| Crystal | Symmetry | Functional | Remark | B/G | Longitudinal speed of sound [km/s] | Sound velocity vT (shear mode) [km/s] | Mean sound velocity vm [km/s] | Debye temperature [K] | Theoretical minimum κL [W/m·K] |
|---|---|---|---|---|---|---|---|---|---|
| rhombohedral CaCo12B6 | R-3m, No. 166 | DFT (r2SCAN) | metallic, and in good metals electrons carry most of the heat | 1.87 | 7.00 | 3.91 | 4.36 | 605 | 1.8 |
| hexagonal CaAu6Zn2 | P6/mmm, No. 191 | DFT (r2SCAN) | metallic, and in good metals electrons carry most of the heat | 3.94 | 3.28 | 1.43 | 1.62 | 174 | 0.45 |
| YMg2Sn | P4/mmm | DFT (r2SCAN) | metallic, and in good metals electrons carry most of the heat | 1.27 | 5.08 | 3.15 | 3.47 | 359 | 0.76 |
| cubic TiMn3Co4 | Im-3m, No. 229 | DFT (r2SCAN) | metallic, and in good metals electrons carry most of the heat | 1.76 | 6.51 | 3.70 | 4.11 | 535 | 1.5 |
| Fe7PtN2 | Fm-3m | DFT (r2SCAN) | metallic, and in good metals electrons carry most of the heat | 2.54 | 5.91 | 3.00 | 3.37 | 449 | 1.3 |
| trigonal HfZrSbP | P-3m1, No. 164 | DFT (r2SCAN) | metallic, and in good metals electrons carry most of the heat | 1.68 | 5.16 | 2.97 | 3.30 | 356 | 0.81 |
| tetragonal Sr2Cu2ZnO2S2 | I4/mmm, No. 139 | DFT (r2SCAN) | - | 1.84 | 5.29 | 2.97 | 3.31 | 393 | 1.0 |
| cubic Cs2NaVCl6 | Fm-3m, No. 225 | r2SCAN+U+rVV10 | - | 1.67 | 3.80 | 2.19 | 2.43 | 241 | 0.51 |
| trigonal YCu2As2 | P-3m1, No. 164 | DFT (r2SCAN) | metallic, and in good metals electrons carry most of the heat | 3.61 | 4.49 | 2.02 | 2.28 | 256 | 0.68 |
| LaYO3 | Ibca | DFT (r2SCAN) | - | 2.56 | 6.07 | 3.08 | 3.45 | 402 | 1.0 |
| KAsO3 | P212121 | DFT (r2SCAN) | - | 1.84 | 3.61 | 2.02 | 2.25 | 258 | 0.63 |
| CaNi3Si2 | P6/mmm | DFT (r2SCAN) | metallic, and in good metals electrons carry most of the heat | 1.83 | 6.69 | 3.76 | 4.19 | 520 | 1.4 |